First-principles data

| Crystal | Space group | Functional | Mean atomic volume [Å^3/atom] |
|---|---|---|---|
| Mg2NiAu3 | R-3m | PET-OMat-S (machine-learned potential) | 17.8 |